DFT results

the Cr-Mn-Ni compound CrMn$_2$Ni [P4/mmm] was studied in r²SCAN + SOC, where its spin contribution to the magnetization equals 1.21 T.

CaAg2HgBr6 [R3] was studied in r²SCAN+rVV10 shifted to the HSE06 gap, where its long-wavelength refractive index equals 2.09, its electronic part of the relative permittivity (ε$_{el}$) equals 4.35, its RI at 589 nm equals 2.21, its birefringence in the long-wavelength limit equals 0.009, its optical birefringence at 589 nm equals 0.011 and its threshold energy for direct absorption of 1 per micrometer equals 2.63 eV.

Within DFT (r2SCAN), the Nb-Mo compound Nb$_{11}$Mo [Cmmm] is found to have a compression modulus of 181 GPa.

Within DFT (r2SCAN), the Pd-Pt-Ag-Bi compound PdPtAgBi [F-43m] is found to have an unscreened plasma frequency of 5.46 eV, a √⟨v_F²⟩ of 7.01 ×10⁵ m/s and an electrical resistivity times electron MFP of 12.1 ×10⁻¹⁶ Ω m².

Within r²SCAN+U shifted to the HSE06 gap, NdVO3 [P-1] (remark: 4f levels left out) is found to have a threshold energy for direct absorption of 1 per micrometer of 2.87 eV, a theoretical absorption onset relative to the band gap of 0.09 eV, a threshold energy for direct absorption of 10 per micrometer of 2.98 eV, an α$_{direct}$ at λ = 589 nm of 0.00 per μm and an ideal solar cell efficiency η (thickness L = 0.5 μm, direct absorption) of 5.1 %.

Sr3PaO6 [R-3] was studied in DFT (r2SCAN), where its mean net atomic charge of Sr from Bader analysis equals 1.61 e, its mean net atomic charge of Pa from Bader analysis equals 2.90 e and its mean net atomic charge of O from Bader analysis equals -1.29 e.

Within DFT (r2SCAN), nickel ruthenium copper germanide (NiRuCuGe) [F-43m] is found to have a spectral position of the reflectivity minimum of 460 nm and a minimum reflectance of the dip of 42 %.

Cd2GeCl6 [P-31m] was studied in r²SCAN+rVV10, where its 4d orbital population per Cd atom (occupied states) equals 10, its barycentre of the filled part of the Cd 4d band referenced to the valence band edge E$_v$ equals -7.67 eV, its 4s orbital population per Ge atom (occupied states) equals 2.0, its barycentre of the filled part of the Ge 4s band referenced to the valence band edge E$_v$ equals -5.72 eV, its 4p orbital population per Ge atom (occupied states) equals 1.5 and its 3p orbital population per Cl atom (occupied states) equals 5.5.